Calculated properties

Task: estimate the r²SCAN ΔSCF on HSE06 geometries result for an O atom (bonded to 1 Si at 1.62 Å and 1 Al at 1.70 Å with an angle of 136°; bonded to the added Al; at the Si/SiO2 interface at the channel's upper face) at a Si dangling bond (backed by two Si and one O) with Al in place of the Si (charge 0; 0.7 Å into the Si from the Si/SiO2 interface at the channel's upper face) in a stack of HfO2/SiO2 on Si(001) (remark: atoms' shifts narrowly missed their lab check; one small model of the interface).
Answer: core-level O 1s binding-energy shift (relative to the same atom without the defect) -0.64 eV

Task: estimate the r²SCAN with HSE06 band edges + a hydrogenic model with r²SCAN's band mass result for a Ca dopant on an Al site in ordered AlSb<sub>0.125</sub>As<sub>0.875</sub> (F-43m, cubic) (ordered alloy, 16e site, 4 As neighbours at a mean 2.48 Å) (remark: this method missed its lab check).
Answer: transition level above valence band (0/-1) 0.08 eV and transition level below conduction band (0/-1) 1.57 eV

Task: estimate the HSE06 result for a Ca dopant on a Ga site in β-gallium sesquioxide (charge 0, spin 1/2, on the Ga site with 6 O at a mean 2.00 Å, about C1 symmetry, nucleus: Ga with 6 O at 1.94 to 2.07 Å, 2.07 Å from the atom with the most spin).
Answer: quadrupole coupling eQVzz/h of ⁶⁹Ga 15.4 MHz, field-gradient asymmetry η 0.70, net spin on the atom (in its Voronoi cell) -0.005 electrons, net s spin on the atom (in its PAW sphere) -0.003 electrons and net p spin on the atom (in its PAW sphere) -0.005 electrons

Q: What does detailed balance with unit sticking on RPBE//rev-vdW-DF2 give for AlCl₂I on Al-terminated NiAl(100) (remark: the same calculation in rev-vdW-DF2 missed its lab check on binding energies; some starts fell apart, so it may be short-lived)?
A: The log10 of the desorption rate constant in s⁻¹ (200 °C) is -3.2, the log10 of the desorption rate constant in s⁻¹ (300 °C) is 0.3 and the log10 of the desorption rate constant in s⁻¹ (400 °C) is 2.7.

Q: What does r²SCAN give for a Ga atom (bonded to 4 O; 2.53 Å from the defect) at interstitial H (charge -1; as a hydroxyl; nearest metals Ga at 2.5 Å, Zn at 2.5 Å, Ga at 2.5 Å, Ga at 2.7 Å and Ga at 2.8 Å) in non-crystalline Ga-Zn oxide of metal composition Ga:Zn = 2:1 (remark: such values missed their lab check; a learned potential made the glass; metals trap two of the electrons)?
A: The quadrupole coupling C_Q of ⁷¹Ga is 26.4 MHz and the field-gradient asymmetry η is 0.30.

Task: estimate the result of a mean-field microkinetic model on RPBE//rev-vdW-DF2 (worse than guessing on published processes) for thermal ALD of Ni on Ni(111) from Ni(EtCp)2, then O2 (doses: 10 Pa for 2 s then 100 Pa for 10 s, with 5 s purges) (remark: this model missed its lab check; the growth of metal is probably false, as such processes give oxides; the model has no sink for the precursor's carbon, so any that stays limits growth; saturation is unsure, as dense layers rebuild the surface; no growth of Ni, with solid NiO favoured; that may be false, as this functional puts deposition too far uphill).
Answer: net Ni growth per cycle (100 °C) 0.00 atoms/nm² and net Ni growth per cycle (200 °C) 0.00 atoms/nm²

Q: What does LDA give for a MgO/ZnO superlattice (rock salt, (111) orientation) (alternating 3 and 1 cation planes, zero stress) (remark: not checked against measurements)?
A: The energy relative to 0.75 rock-salt MgO + 0.25 wurtzite ZnO is 51.5 meV per formula unit.

Task: estimate the r²SCAN+rVV10 result for a surface Si atom (bonded to 3 O and F, and to N of the adsorbate; 1.5 Å below the adsorbate-free surface's top heavy atom) beside intact adsorbed Zr(NMe2)4 on α-cristobalite-type SiO<sub>2</sub>(101) with a surface fluorine concentration of 4.9 × 10¹⁸ atoms m⁻² (adsorbed at an areal density of 0.61/nm²) (remark: at best metastable, as a reacted form is lower).
Answer: shortest bond length Si-O 1.64 Å, longest bond length Si-O 1.71 Å, bond length Si-F 1.81 Å and bond length Si-N (to the adsorbate) 1.85 Å

Q: What does rev-vdW-DF2//r²SCAN+rVV10 give for the etch step (*Ge)3GeBr + HCl(g) → (*Ge)2GeBrCl + *GeH (HCl breaking the Ge-Ge back bond) on Ge(111) capped by a monolayer of H, one on each topmost Ge (periodic surface cell, 1.25 nm² in area) (remark: not checked against measurements)?
A: The adsorption energy before reaction (negative if bound) is -0.22 eV and the reaction energy (from the separated reactants to the product) is 0.57 eV.

Q: What does RPBE on r²SCAN geometries give for W diffusion via vacancies in IrAl (Pm-3m, cubic) (on the Al sublattice, in a pair with one Al vacancy) (remark: not checked against measurements; activation energies built on it missed their lab check)?
A: The migration barrier (in all three dimensions) is 3.36 eV and the top of the highest hop in which the guest moves (above the lowest guest-vacancy pair) is 3.36 eV.

Q: What does r²SCAN give for a substitutional Pt impurity in wolfram (W) (Pm-3n, cubic) (lowest-energy inequivalent site)?
A: The Bader charge of Pt is -1.55 e, the magnetic moment of Pt is 0 μB, the relaxation volume is -2.0 Å³ and the shortest Pt-W distance is 2.83 Å.

Task: estimate the DD-r²SCAN result for Si on C's site next to Si on C's site in 4H-SiC (P63mc) (in its lowest form at each charge) (remark: not checked against measurements).
Answer: lowest principal value of the elastic dipole (positive if it expands the crystal) (charge +1, Fermi level at the valence band top) 29.0 eV, middle principal value of the elastic dipole (positive if it expands the crystal) (charge +1, Fermi level at the valence band top) 47.9 eV and highest principal value of the elastic dipole (positive if it expands the crystal) (charge +1, Fermi level at the valence band top) 50.4 eV

Task: estimate the rev-vdW-DF2 result for a bilayer of GaSe-type Ga2SSe (Se-Ga-Ga-S from the bottom) on HfS2 sliding from AbC AccA to AbC BaaB stacking (anion positions in capital letters, lowest plane first, strained to remove the lattice mismatch) (remark: not checked against measurements).
Answer: lattice constant 3.654 Å, change in the electrostatic potential step (vacuum above minus below) -70.1 mV and switchable 2D polarization (half the magnitude of the change in the vertical dipole per area) 0.310 pC/m

Task: estimate the HSE06 ΔSCF on r²SCAN geometries result for an O atom (of a hydroxyl; neighbours Zn at 2.01 Å (which has 4 O), In at 2.27 Å (5 O), In at 2.62 Å (7 O); H at 0.970 Å; 0.97 Å from the defect) at interstitial H (charge +1; as a hydroxyl; nearest metals Zn at 2.4 Å, In at 2.7 Å, In at 2.8 Å, Zn at 2.9 Å and Ga at 3.2 Å) in non-crystalline In–Ga–Zn oxide with [In]:[Ga]:[Zn] = 1:4:1 (remark: a learned potential made the glass; without the cell's charged background, about 0.2 eV higher per unit of positive charge).
Answer: core-level O 1s binding-energy shift (relative to its element's mean in the defect-free film) 1.88 eV

Q: What does HISS give for a P dopant on a Si site in zircon-type ZrSiO<sub>4</sub> (spin magnetic moments of 1 and 0 μB in charge states 0 and -1, respectively, metastable in charge state 0) (remark: one charge is never the lowest (negative U); it has rearranged away from the named sites)?
A: The mass-weighted displacement ΔQ between the charge states (0/-1) is 7.28 amu^½ Å and the largest displacement of an atom between the charge states (0/-1) is 0.99 Å.

Q: What does RPBE//rev-vdW-DF2 give for Rh(C2H4)2Cp adsorbed on Rh(100) (remark: the same calculation in rev-vdW-DF2 missed its lab check; an adsorbate's ring lies on the surface, and has nearly left its metal; some starts fell apart, so it may be short-lived)?
A: The formation energy (against Rh(C2H4)2Cp(g)) is -0.74 eV and the formation energy (against Rh(s), CH4(g) and H2(g)) is 10.61 eV.

Task: estimate the r²SCAN+rVV10 result for an O atom (in C12H9Co2O6; bonded to C; O-C 1.17 Å; one of 4 alike) of reacted dicobalt hexacarbonyl tert-butylacetylene (split into C12H9Co2O6 (on Pt) and H (on Pt)) on clean Pt(111) (adsorbed at an areal density of 0.94/nm²) (remark: other products may be lower).
Answer: height above the adsorbate-free surface's top heavy atom 2.9 Å

Task: estimate the PBE0-D3(BJ)/SMD//B3LYP-D4 result for the aqueous cleavage of the Si-Si bond of Si(OH)3-SiH2PH2 (a cluster model of phosphorus-doped silicon) by water (+3 explicit H2O, pure H2O, associative, not the lowest path found) (remark: this method missed its lab check).
Answer: Gibbs energy barrier at 25 °C (largest rise from the reactants or any minimum reached first) 96.2 kJ/mol

Q: What does DD-r²SCAN give for a H interstitial adjacent to a W dopant on a Hf site in ordered Hf<sub>0.5</sub>Zr<sub>0.5</sub>O<sub>2</sub> (Pc, monoclinic) (spin magnetic moments of 2 and 1 μB in charge states +1 and 0, respectively, metastable in charge state +1) (remark: a lower electronic state was found; such values missed their lab check)?
A: The relaxation energy (charge +1, from the geometry of charge 0) is 3.29 eV.

Task: estimate the B3LYP-D4/C-PCM with no outer waters result for [TaO(C<sub>9</sub>H<sub>6</sub>NO)(OH)<sub>3</sub>]− in water (distorted octahedral, singlet, ligand bound by 1 phenolic O and 1 ring N; ligand, in any protonation state: 8-hydroxyquinolinate).
Answer: bond length from Ta to the ligand's phenolic O 2.086 Å, bond length from Ta to the ligand's ring N 2.459 Å, bond length from Ta to oxo 1.792 Å, shortest bond length from Ta to hydroxide 1.999 Å and longest bond length from Ta to hydroxide 2.012 Å

Q: What does DD-PBE0 on HSE06 geometries give for a missing Mg atom adjacent to a Li dopant on a Mg site in rock-salt magnesium monoxide (charge 0, spin 1/2, about C2v symmetry, nucleus: O with 5 Mg at 2.00 to 2.06 Å, 3.07 Å from the atom with the most spin, mean of 2 alike)?
A: The isotropic ¹⁷O hyperfine coupling a is -2.81 MHz, the axial ¹⁷O hyperfine coupling b (A∥ = a + 2b) is -1.97 MHz, the quadrupole coupling eQVzz/h of ¹⁷O is 1.08 MHz and the net spin on the atom (in its Voronoi cell) is 0.010 electrons.

Q: What does r²SCAN+rVV10 give for a slab of Pca2_1 Hf<sub>0.5</sub>Zr<sub>0.5</sub>O<sub>2</sub>(111) in contact on both sides with the (111) surface of short-circuited platinum electrodes (6 cation planes thick, ordered alloy, fcc Pt strained to fit the film, abrupt single-domain model, polarization counted from cubic fluorite, with 1/2 O added for each outermost cation at its top interface, polarized toward the top interface) (remark: not checked against measurements; an electrode reconstructed; the film became distorted at an interface)?
A: The out-of-plane electric field in the film (negative if it opposes the polarization) is 6.4 MV/cm.

Q: What does harmonic transition-state theory on rev-vdW-DF2 give for the surface reaction MoOBr(a) → MoBr(a) + O(a) on the Si termination of Mo<sub>3</sub>Si(110) in the presence of 17.7 preadsorbed Si atoms per nm² (slab area 1.35 × 10⁻¹⁴ cm² per cell) (remark: this method missed its lab check on clean surfaces' barriers; the surface itself rearranges; the saddle has no imaginary mode on a rigid slab; the search may have missed a lower arrangement of the layer)?
A: The log10 of the forward rate constant in s⁻¹ (200 °C) is 7.0, the log10 of the forward rate constant in s⁻¹ (300 °C) is 7.9 and the log10 of the forward rate constant in s⁻¹ (400 °C) is 8.6.

Q: What does HSE06 on r²SCAN geometries give for an In atom (neighbours O at 2.13, 2.14, 2.19 and 2.26 Å; nearest metal Zn at 2.84 Å; 2.88 Å from the defect) with the most spin in its sphere at an O vacancy holding one H (charge 0; as H on metal; the missing O was bonded to 2 In and 1 Ga; nearest metals Ga at 2.0 Å, In at 2.3 Å, In at 2.9 Å, Ga at 3.0 Å and In at 3.5 Å) in amorphous InGaZnO4 of low density (5.24 g/cm³) (remark: a learned potential made the glass; it may ionize in a larger cell; this form is never the stable one in HSE06)?
A: The net s spin on the atom (in its PAW sphere) is 0.176 electrons, the net p spin on the atom (in its PAW sphere) is 0.072 electrons and the net d spin on the atom (in its PAW sphere) is 0.011 electrons.

Task: estimate the r²SCAN-D4/SMD//B3LYP-D4 result for the aqueous Si(OH)<sub>3</sub>-OSiH<sub>3</sub> + H<sub>3</sub>PO<sub>4</sub> reaction (Si–O cleavage, SiO<sub>2</sub> cluster model) (with 6 extra explicit water molecules and 1 M etchant, via an associative route) (remark: this method missed its lab check; the change with temperature is unreliable).
Answer: log10 of the Eyring rate per bond in s⁻¹ (80 °C, 1 mol/L of etchant) 1.3 and log10 of the Eyring rate per bond in s⁻¹ (160 °C, 1 mol/L of etchant) 1.6

Task: estimate the HSE06 result for a Zn dopant on a Sn site adjacent to a Ta dopant on a Sn site in rutile tin(IV) oxide (charge +1, spin 1, about C1 symmetry, nucleus: Ta with 6 O at 1.86 to 2.09 Å, part of the defect, 4.9 Å from the atom with the most spin).
Answer: net spin on the atom (in its Voronoi cell) -0.002 electrons, net s spin on the atom (in its PAW sphere) -0.001 electrons and net d spin on the atom (in its PAW sphere) -0.002 electrons

Q: What does r²SCAN+rVV10 give for an O vacancy near the SiO<sub>2</sub>/GaN interface, polar faces of GaN (1.2 Å into the amorphous SiO2 from interface 1, the Ga face, (0001), of GaN against SiO2, total charge 0, reaction: the O vacancy + H2 → 2 H on its cations) (remark: one path at one site in one model; not checked against measurements)?
A: The reaction energy (final less initial state) is -0.84 eV.

Q: What does RPBE give for substitutional Mn on the Sc site at the Al<sub>3</sub>Sc(111)/Ti(0001) coincidence interface (interfacial solute density of one atom per 0.87 nm², 1:4 surface cells in coincidence at 0°, titanium layer strained by -1.6% and -1.6%) (remark: not checked against measurements; an idealized interface, with no sites tried inside the Ti)?
A: The segregation energy from a substitutional site in bulk Al3Sc (negative if bound) (most stable site) is -0.80 eV.

Task: estimate the TASK result for boron substituting for silicon with added hydrogen close to the interface between Si<sub>4</sub>O<sub>5</sub>N<sub>2</sub> and Si(001) (at a depth of 3.5 Å in the Si from interface 1) (remark: one site in one model; shallow levels aren't counted).
Answer: stable charge across the gap of Si 0.00 e

Q: What does HSE06 give for a vanadium dopant on a Li site in ferroelectric lithium metaniobate (μ<sub>i</sub> = μ<sub>i</sub>(pure element) for every species) (remark: a hybrid suits this metal reservoir poorly; not checked against measurements)?
A: The formation energy with Fermi level in mid gap is -2.79 eV, the most stable charge with Fermi level in mid gap is 3 e, the formation energy with Fermi level at valence band top (charge +4) is -12.54 eV, the formation energy with Fermi level at valence band top (charge +3) is -10.48 eV, the formation energy with Fermi level at valence band top (charge +2) is -7.83 eV and the formation energy with Fermi level at valence band top (charge +1) is -3.96 eV.

Q: What does harmonic transition-state theory on rev-vdW-DF2 give for the elementary step CH<sub>3</sub>OH* → CH<sub>2</sub>OH* + H* on the Si-terminated (210) surface of HfSi (cell with b < c < a) (remark: this method missed its lab check on barriers)?
A: The log10 of the forward rate constant in s⁻¹ (200 °C) is -0.7, the log10 of the forward rate constant in s⁻¹ (300 °C) is 1.5, the log10 of the forward rate constant in s⁻¹ (400 °C) is 3.1, the log10 of the backward rate constant in s⁻¹ (300 °C, per site at unit coverages) is 7.7 and the log10 of the reaction probability per collision from the gas (300 °C) is -4.9.

Task: estimate the transition-state theory on r²SCAN+rVV10 with PBEsol's prefactor result for a single Bi adatom at a close-packed step on the V(110) surface (remark: this method missed its lab check on barriers; the search for paths was incomplete; the adatom is metastable, as it's lower once it enters or rearranges the surface).
Answer: rate per path of descending the step by a hop (25 °C) 1.2e-06 s⁻¹, rate per path of descending the step by a hop (100 °C) 0.0051 s⁻¹, rate per path of descending the step by a hop (250 °C) 72 s⁻¹ and rate per path of descending the step by a hop (400 °C) 14000 s⁻¹